| Crystal | Space group | Case | Theory | Remark | Result |
|---|---|---|---|---|---|
| amorphous In-Zn oxide (In:Zn = 1:5) | - | In atom (bonded to 6 O; to 5 O without the defect; 2.88 Å from the defect) at an O vacancy (charge +2; the missing O was bonded to 4 Zn; nearest metals Zn at 2.2 Å, Zn at 2.2 Å, Zn at 2.3 Å, Zn at 2.6 Å and In at 2.9 Å) | HSE06 on r²SCAN geometries | such values missed their lab check, which had only other elements; a learned potential made the glass | QCC C_Q for In-115 -290 MHz |
| subsurface interstitial O under the Al-terminated NiAl(100) surface | - | 1.5 O atoms/nm², most stable site up to 2.15 Å deep | rev-vdW-DF2 | this method missed its lab check on pure metals | energy referenced to oxygen adsorbed on the surface 2.54 eV |
| bare (010) facet of the β polymorph of Ga2O3 | - | ordered monolayer of the phosphonic acid C8H19O3P (R-PO(OH)2 → RPO3H* + H*, R = octyl, H* on a surface anion), 1.46 molecules per nm², 1 per cell | BEEF-vdW on rev-vdW-DF2 geometries | not checked against measurements; the uncoated surface has a lower, rebuilt form; protons moved, so the layer isn't quite the equation's product | energy of reaction per attached molecule starting from the unfunctionalised substrate and the gas (negative if downhill) -4.31 eV |
| attack by H2O2, with retention of its O–O bond, that ruptures the Y–O bond of an YF2(H2O)-OY(OH)2(H2O) cluster representing Y2O3 in aqueous medium | - | 3 further explicit waters, etchant at 1 mol/L, a path on which the metal first binds the new group | ωB97M-V/SMD//B3LYP-D4 | this method missed its lab check; the metal has fewer neighbors than in many solids, so may react far more easily than its film; the metal may hold too few waters; ωB97M-V's barriers on metals are below measured ones; forms with a further bridge, which can be much lower, were left out | gas-phase electronic contribution to the activation free energy at 25 °C 34.7 kJ/mol; continuum solvation component of the Gibbs free energy barrier at 25 °C -2.7 kJ/mol; zero-point vibrational energy (ZPVE) contribution to the Gibbs energy of activation at 25 °C 4.7 kJ/mol; ΔH_therm contribution to ΔG‡(25 °C) -5.3 kJ/mol; entropic component of the activation free energy (−TΔS, 25 °C) 12.5 kJ/mol |
| ZnO | - | gallium-nitrogen pair (Ga_Zn–N_O), in its lowest form at each charge | HSEsol | not checked against measurements | V_rel (q = +1, E_F = VBM) 2.0 Å³; relaxation volume in charge state +1 with the Fermi level at the conduction band minimum 4.3 Å³; dE_f/dε_∥ ((001) biaxial strain, tension positive, charge state +1, E_F = E_VBM) -74 meV/%; strain sensitivity of the defect formation energy under [100] uniaxial tensile stress, signed minimum over orientations (q = +1, Fermi level at VBM) -22 meV/%; maximum strain derivative of the defect formation energy over orientations, uniaxial tension along [100], charge state +1, Fermi level at the VBM -19 meV/% |
| wurtzite GaN | P63mc | F on N's site next to Li on Ga's site, charge +1, spin 1/2, about Cs symmetry, nucleus: N with 3 Ga at 1.94 to 1.95 Å and 1 Li at 2.37 Å, with the most spin | HSE06 | - | nitrogen-14 hyperfine interaction tensor eigenvalue closest to zero -8.29 MHz; ¹⁴N HFC principal value A_ii (second largest in magnitude) -8.30 MHz; largest-magnitude principal value of the ¹⁴N hyperfine tensor 99.1 MHz; core-polarization contribution to the ¹⁴N isotropic hyperfine coupling constant -36.2 MHz |
| Rh substituting for one Ti atom in the outermost layer of the Si/Ti-terminated C54-TiSi2(131) surface | - | axes a < b < c | BEEF-vdW on rescaled rev-vdW-DF2 geometries | the same calculation in rev-vdW-DF2 missed its lab check on pure metals | substitution energy of Rh for Ti relative to bulk Rh and bulk Ti -0.95 eV; solute segregation energy (zero at the corresponding site 4.6 Å deep, negative where this site is more stable) -1.27 eV |
| GaF3(01-12) at its fivefold site | - | ligand transfer F* + GeCl4 → Cl* + GeFCl3, which hands Cl to a top Ga atom (originally bonded to 5 F), 2.01 nm² cell | r²SCAN+rVV10 | not checked against measurements | most strongly bound state energy found, relative to the isolated reactants -1.41 eV |
| decomposition of Si3H8* to SiH3SiH2SiH2* + H* over silicon-terminated tetragonal WSi2(112) with preadsorbed bromine (6.4 atoms/nm²) | - | 1.24 nm² cell | harmonic transition-state theory on optB88-vdW//rev-vdW-DF2 | the same calculation in rev-vdW-DF2 missed its lab check on clean surfaces' barriers; the surface itself rearranges; the layer has a lower arrangement that the search missed; the layer rearranges into a higher form than its reference, and a lower one may exist; the saddle is mainly another motion than the bond's breaking | log10 k_f(200 °C) in s⁻¹ -3.2; log10 k_f(300 °C) in s⁻¹ -0.7; log10 k_f(400 °C) in s⁻¹ 1.1 |
| YAl3 | No. 194 | native yttrium interstitial | RPBE | the same calculation in r2SCAN missed its lab check on diffusion in compounds; a lower path may exist | migration energy along c, referenced to the lowest-energy metastable state on the migration path 1.12 eV |
| H-saturated Si(100)-2×1 (two H per dimer, one on each Si) | - | band of the antisymmetric deformation of CH3 bonded to Si (6 modes per cell) at the reacting site after the step Si-H* + SiMe3Cl → Si-SiMe3* + HCl, 1.2 nm² cell | PBEsol | not checked against measurements; the product may have lower forms | IR intensity per cell with the field normal to the surface 4.6 km/mol |
| Ru | No. 194 | Co solute atom at the (0001) surface, unreconstructed, with the A step (close-packed, with a square microfacet), on the vicinal (01-19) surface with terraces 10.5 Å wide on average, between A and B steps in turn, one Co per 8.1 Å of step, with Co in place of a step-edge Ru atom | PBEsol | - | vertical position with respect to the bulk-terminated step edge (positive upward) -0.19 Å; in-plane offset Δx from the unrelaxed step edge in the step-down direction -0.19 Å; shortest Co-Ru interatomic distance 2.44 Å |
| reaction SiH3N(CH3)2* → SiH2N(CH3)2* + H* on Si-terminated IrSi(011) (axes b < a < c) precovered with 3.8 PF3 per nm² | - | 1.57 nm² cell | rev-vdW-DF2 | this method missed its lab check on clean surfaces' barriers; the layer rearranges into a higher form than its reference, and a lower one may exist; any barrier to entering the layer is left out | saddle-point energy with respect to the gaseous reactant -0.35 eV |
| monoclinic ZrO2 | No. 14 | titanium-oxygen pair (Ti_Zr–O_i), charge +1, spin 1/2, about C1 symmetry, nucleus: O with 1 O at 1.35 Å and 3 Zr at 2.20 to 2.78 Å, part of the defect and with the most spin | r²SCAN on HSE06 geometries | - | atomic spin population (Voronoi partitioning) 0.497 electrons |
| gas-phase dissociation Co(CO)2(NO)(py)⁺ → Co(CO)(NO)(py)⁺ + CO | - | py: pyridine | ωB97M-V//ωB97X-D3(BJ) | not checked against measurements; far from the other functionals; spin-contaminated | 0 K dissociation energy 0.84 eV |
| AlN | - | magnesium-vacancy pair (Mg_Al–Va_N), charge +1, spin 1/2, about Cs symmetry, nucleus: Al with 4 N at 1.86 to 1.92 Å, 2.97 Å from the atom with the most spin, mean of 2 alike | PBEsol on HSE06 geometries | rough, as it's sensitive to the k-mesh; the isotropic part lacks core polarization | isotropic hyperfine parameter a for ²⁷Al 10.6 MHz; axial part b of the aluminum-27 hyperfine interaction (A∥ = A_iso + 2b) 0.63 MHz |
| In-Ga-Zn oxide (amorphous, 3:2:1 metal atomic ratio) | - | O atom (bonded to 1 In and 2 Ga; 3.22 Å from the defect) at an O vacancy holding one H (charge +1; as H on metal; the missing O was bonded to 4 In; nearest metals In at 2.0 Å, In at 2.2 Å, In at 2.2 Å, In at 2.3 Å and Ga at 3.3 Å) | LAK on r²SCAN geometries | such values missed their lab check; a learned potential made the glass | ¹⁷O quadrupolar coupling constant C_Q 3.88 MHz |
| the reactant complex of the gas-phase protolysis SiH(N(CH3)2)3 + HCl → SiHCl(N(CH3)2)2 + HN(CH3)2 | - | singlet | ωB97M-V//ωB97X-D3(BJ) | not checked against measurements | enthalpy relative to the separated reactants at 298 K -38.0 kJ/mol |
| polar orthorhombic HfO2 | No. 29 | silicon-tantalum pair (Si_Hf–Ta_Hf), in its lowest form at each charge | r2SCAN | not checked against measurements | V_rel (q = -2, E_F = VBM) 5.6 Å³; relaxation volume in charge state -2 with the Fermi level at the conduction band minimum 2.0 Å³ |
| α-cristobalite SiO2(101) with 4.9 single silanols per nm² | - | reaction Ga-O-H* + AlMe3 → Ga-O-AlMe2* + CH4 (next cycle's ligand exchange; following O-H* + GaMe3 → O-GaMe2* + CH4 and then O-GaMe2* + H2O → O-GaMe(OH)* + CH4 and then O-GaMe(OH)* + H2O → O-Ga(OH)2* + CH4; the grafted Ga is bonded to one O and one OH of the surface), 1.63 nm² cell | r²SCAN+rVV10 | the starting surface has a lower form | ΔE_ZPE for the forward barrier from the adsorbed state -0.12 eV; change in zero-point energy from the separated reactants to the transition state -0.02 eV; ΔZPE_ads (pre-reaction state) 0.10 eV; reaction zero-point energy change ΔZPE (infinitely separated reactants to infinitely separated products) 0.07 eV |
| the gas-phase protolysis Ti(NH2)I3 + NH3 → Ti(NH2)2I2 + HI | - | - | PBE0-D3(BJ)//ωB97X-D3(BJ) | the same calculation in ωB97M-V missed its lab check on transition metals' reaction enthalpies | ΔH of reaction at 298 K 60.1 kJ/mol |
| the intermediate in the aqueous cleavage of the Si-H bond of SiF3-H by HF with H3O⁺ | - | 3 further explicit waters, etchant at 1 mol/L, its parts already together, associative path; at this point: adduct | ωB97M-V/SMD//B3LYP-D4 | - | Wiberg bond index (WBI) for the Si-H bond to the departing group 0.80; IAO-derived charge of the silicon center 1.75 e; IAO atomic charge on the departing H atom -0.28 e; Si–O Wiberg index for the newly created bond 0.34 |
| Ge | - | carbon-sulfur pair (C_Ge–S_Ge), at the measured lattice, charge +1, spin 1/2, about C3v symmetry, nucleus: C with 3 Ge at 1.99 to 2.00 Å, part of the defect and with the most spin | r²SCAN on HSE06 geometries | in a test radical the isotropic part was over 25% off the all-electron value | isotropic HFCC for ¹³C 165 MHz; anisotropic ¹³C HFC A_aniso (A∥ = A_iso + 2A_aniso) 59.0 MHz |
| interstitial H near the Al2O3/Si(001) interface | - | 0.2 Å into the amorphous Al2O3 from interface 1, the upper (001) face of Si against Al2O3, bonded to 1 O at charge +1, bonded to 1 Si at charge -1 | TASK | one site in one model; shallow levels aren't counted; includes a wider rearrangement of the stack; its depth differs with its charge | thermodynamically stable charge state with the Fermi level at the Si valence band maximum 1 e; most stable charge state for a Fermi level at the Si conduction-band edge -1 e |
| reaction Ni(dmap)2(g) + 3 SiH2Cl2(g) → NiSi(s) + Hdmap(g) + CH3N(CH3)CH2C(CH3)O(g) + 2 SiHCl3(g) + 2 H2(g) | - | Hdmap: 1-dimethylamino-2-propanol, dmap: 1-dimethylamino-2-propoxide | ωB97M-V with measured sublimation enthalpies and rev-vdW-DF2's formation energy of the solid | this method missed its lab check | enthalpy of reaction at 298 K -1.35 eV |
| clean rutile SnO2(110) slab | - | ordered monolayer of the thiol C12H10S (R-SH → RS* + H*, R = biphenyl-4-yl, H* on a surface anion), 2.33 molecules per nm², 1 per cell | rev-vdW-DF2 | not checked against measurements; sensitive to the slab's thickness | energy of reaction per attached molecule starting from the unfunctionalised substrate and the gas (negative if downhill) -2.62 eV; areal reaction energy ΔE/A (uncoated surface and gas as reference, ΔE < 0 favorable) -6.1 eV/nm² |
| (Mg, Si) co-doped layered hexagonal GaN with 16.7% Mg and 16.7% Si on the cation sites, layers held flat | - | clamped to the wurtzite phase's (0001) plane at 0% biaxial strain, one quasi-random Ga32Mg8Si8N48 cell | HSE06 on r²SCAN+rVV10 geometries | not checked against measurements | valence-band edge referenced to that of the wurtzite film, with anion-site alignment 0.22 eV; conduction-band minimum (CBM) position vs. that of the WZ film, with energies lined up at the anions 0.16 eV |
| Mo3Si | No. 223 | nitrogen interstitial, most stable site, N next to 1 Si and 2 Mo, N taken from N2 gas | r2SCAN | not checked against measurements | solution energy without ZPE correction 2.36 eV; E_sol (with ZPE) 2.39 eV |
| In-Ga-Zn oxide (amorphous, 2:1:2 metal atomic ratio) | - | Zn atom (bonded to 3 O; to 4 O without the defect; 2.65 Å from the defect) at an O vacancy holding two H (charge 0; as two H on metals; the missing O was bonded to 2 In and 1 Zn; nearest metals Zn at 2.0 Å, In at 2.1 Å, Zn at 2.9 Å, In at 3.1 Å and Zn at 3.4 Å) | HSE06 on r²SCAN geometries | such values missed their lab check; a learned potential made the glass; includes a lasting rearrangement of the glass | nuclear quadrupole coupling constant C_Q of ⁶⁷Zn 47.6 MHz |
| interstitial O near the interface of amorphous SiO2 on amorphous InGaZnO4 (model 2) | - | 4.0 Å into the amorphous InGaZnO4 from interface 2, bonded to 2 In + 1 Zn at charge +2, bonded to 2 In + 1 Zn at charge -2 | TASK | one site in one model; shallow levels aren't counted; the defect moves or rebonds away from this site | stable defect charge at E_F − E_V = 0, with E_V that of a-InGaZnO4 1 e; stable defect charge for the Fermi level at the bottom of the conduction band of amorphous InGaZnO4 -2 e |
| BCl3 adsorbed on bare rutile GeO2(110) | - | coverage 0.93 per nm², intact | RPBE-D3//r²SCAN+rVV10 | not checked against measurements; depends on the slab's thickness; at best metastable, as a reacted form is lower in r2SCAN+rVV10 | adsorbate binding energy E_b (more negative = stronger binding) -0.47 eV |
| corundum (Al2O3) | - | carbon-calcium pair (C_O–Ca_Al), charge 0, spin 1/2, about C1 symmetry, nucleus: O with 4 Al at 1.85 to 1.96 Å, 2.58 Å from the atom with the most spin | HSE06 | this charge is never the stable one | ¹⁷O Fermi contact term -25.4 MHz; ¹⁷O dipolar hyperfine coupling T (A∥ = a_iso + 2T) -7.22 MHz; electric quadrupole interaction constant eQV_zz/h of O-17 2.50 MHz; asymmetry parameter η 0.84; atomic spin population (Voronoi partitioning) 0.044 electrons; s-projected spin magnetization within the atom's PAW sphere 0.003 electrons |